Calculated properties

Q: What does HSE06+D3(BJ) give for monoclinic Mo2WS2Se4 in Cm?
A: The calculated bandgap energy is 1.48 eV.

Q: What does HSE06 give for trigonal PbGe13Si2 in P3m1?
A: The calculated bandgap energy is 0.00 eV.

Q: What does HISS give for orthorhombic MoTiTa2Si4 in Pmm2 (-1% [010] uniaxial strain)?
A: The calculated bandgap energy is 0.00 eV.

Task: estimate the HSE06 result for Ag2Cr3NbS8 in R-3m (spins parallel).
Answer: calculated bandgap energy 0.00 eV

Task: estimate the HISS result for orthorhombic Co2MgAsP in Fmm2 (Fmm2 configuration).
Answer: calculated bandgap energy 0.00 eV

Q: What does CAM-B3LYP give for hexagonal Ta7YO19 in P-6c2 ((0001)-plane biaxial strain: +1.5%, cell clamped out of plane)?
A: The calculated bandgap energy is 7.83 eV.

Q: What does MN12-SX give for trigonal ULi4Cs2O6 in P-3m1?
A: The calculated bandgap energy is 4.38 eV.

Q: What does HSE06 give for tetragonal Al4Au3Ru in P4/mmm (with the lattice vectors of RuPt3Al4)?
A: The calculated bandgap energy is 0.00 eV.

Task: estimate the HISS result for Pb2CdSnS4 in R-3m.
Answer: calculated bandgap energy 0.95 eV

Q: What does HISS give for Ti2Nb2MoNi in P4mm (+3% biaxial strain in the (110) plane, other dimensions held)?
A: The calculated bandgap energy is 0.00 eV.

Task: estimate the evGW@r²SCAN result for tetragonal AlGaSrS4 in P4/nbm.
Answer: calculated bandgap energy 4.90 eV

Task: estimate the HSE06 result for monoclinic Mn6S4SeTe in Cm (+1% [001] uniaxial strain) (remark: not the ground state).
Answer: calculated bandgap energy 1.33 eV

Task: estimate the LDA result for tetragonal P3S3O2 in I4/mmm.
Answer: calculated bandgap energy 0.00 eV

Q: What does HSE06 give for cubic InCuIrHf in F-43m?
A: The calculated bandgap energy is 0.00 eV.

Q: What does r²SCAN+SOC give for Zr2Co3Ni in R-3m (+0.75% biaxial strain in the (10-10) plane)?
A: The calculated bandgap energy is 0.00 eV.

Q: What does HSE06 give for rhombohedral Fe3Pt2Pd3 in R-3m (remark: not the ground state)?
A: The calculated bandgap energy is 0.00 eV.

Q: What does HSE06 give for rhombohedral CdMgSeTe in R3m ((10-10) biaxial strain, ε = -1%)?
A: The calculated bandgap energy is 1.81 eV.

Q: What does TPSSh give for SrO2 in Pnma (-1.6% biaxial strain in the (001) plane)?
A: The calculated bandgap energy is 4.01 eV.

Task: estimate the HSE06 result for rhombohedral KNCO in R3m.
Answer: calculated bandgap energy 5.78 eV

Q: What does PBEsol+DMFT give for rhombohedral RhLa2CaO6 in R-3 ((0001)-plane biaxial strain: -2.25%, cell clamped out of plane)?
A: The calculated bandgap energy is 0.30 eV.

Task: estimate the HSE06 result for Ti3Ge2SiN8 in R3m (on the lattice of Sn3Ge2SiN8).
Answer: calculated bandgap energy 0.57 eV

Q: What does HSE06 give for tetragonal ZnNi3Sr2Ge4 in P-4m2?
A: The calculated bandgap energy is 0.00 eV.

Task: estimate the PBEsol result for tetragonal Co5Pd4Fe4 in I4/m.
Answer: calculated bandgap energy 0.00 eV

Task: estimate the HSE06 result for monoclinic Sn4MgSr3Ba4 in Pm.
Answer: calculated bandgap energy 0.46 eV